First-principles data

Calculations on In2GaTeSe2 [Cm] with PET-OMat-S+D3(BJ) (machine-learned potential) yield a frequency of the lowest Γ-point optical mode (negative values denote imaginary frequencies) of 36.16 cm⁻¹.
With GGA-PBEsol, we obtain for Co5Cu [Pmn21] a DOS within ~0.4 eV of E_F of 0.987 states/eV per atom, a spin polarisation of the electronic states near the Fermi level of -59.09 % and a largest on-site spin moment of 1.641 Bohr magnetons.
Calculations on a (11-20)-oriented surface of TiSi2C3 [No. 156] (7.8 Å thick layer) with r²SCAN yield an average nearest-neighbor distance ⟨d_NN⟩ of 1.864 Å, a slab thickness between the outermost nuclei of 6.633 Å and a shortest interatomic distance of 1.791 Å.
Calculations on a (100) film of Ba3Al2Sn2 (about 11 Å thick, with Cd for the outermost Al) with GGA-PBEsol yield a DOS within ~0.2 eV of E_F of 0.880 states/eV per atom.
With r²SCAN, we obtain for Au substituting for Fe in Ba2FeWO6 [Fm-3m] (1 in 4) a total magnetization of the cell of 12.67 Bohr magnetons and a largest on-site spin moment of 3.809 Bohr magnetons.
With r²SCAN, we obtain for a (100)-oriented surface of LaNiRuGe2 [No. 119] (8.1 Å thick layer) (remark: doubtful: the cells may differ in a second way, such as a distortion that only some of them made, so their differences needn't come from the stated change) a workfunction of 4.01 eV.
With rVV10, we obtain for a substitutional Bi impurity at the Ta site (site 1 of 2) in 4Hb-tantalum diselenide [No. 194] (1 out of 16) (remark: doubtful: the cells may differ in a second way, such as a distortion that only some of them made, so their differences needn't come from the stated change) a ΔE_sub of 2.93 eV.
With GGA-PBEsol, we obtain for a (110)-oriented surface of Pt3Ni [No. 47] (6.6 Å thick layer) a specific surface energy of 1.92 J m-2.
Calculations on a neutral missing In atom (site 6 of 6) in In3PAs2 [No. 156] (48-atom supercell, elemental reference states) with SCAN+rVV10 (remark: doubtful: it includes the strain energy of another functional's geometry) yield an E_form of 3.51 eV.
Calculations on a neutral Cd-on-Na antisite (site 2 of 2) in Na2CdSnCl6 [No. 146] (30 atoms/cell) with r²SCAN+D3(BJ) yield a total magnetization of the cell of 1 Bohr magnetons and a largest on-site spin moment of 0.416 Bohr magnetons.
Calculations on sodium peroxide (NaO) [No. 136] with DFT-LDA yield a calculated band gap of 2.00 eV.
Calculations on the (101) surface of Pt2AgGa2 [P4/mbm] (10.5 Å film) with r²SCAN yield an average nearest-neighbor distance ⟨d_NN⟩ of 2.553 Å, a slab thickness between the outermost nuclei of 9.809 Å and a shortest interatomic distance of 2.420 Å.
Calculations on the (110) surface of Y2ScRh3 [P4/mmm] (9.3 Å film) with r²SCAN yield a workfunction of 3.68 eV.
With HSE, we obtain for Cr substituting for Fe in FePd5Au2 [I4/mmm] (1 in 4) a DOS within ~0.4 eV of E_F of 0.442 states/eV per atom, a spin polarisation of the electronic states near the Fermi level of -16.03 % and a largest on-site spin moment of 3.879 Bohr magnetons.
Calculations on a neutral missing N atom in Y4CNO2 [No. 139] (32 atoms/cell) with GGA-PBEsol yield a DOS within ~0.4 eV of E_F of 0.244 states/eV per atom.
With r²SCAN, we obtain for La2YB6 [No. 166] an E_form of -0.35 eV atom⁻¹.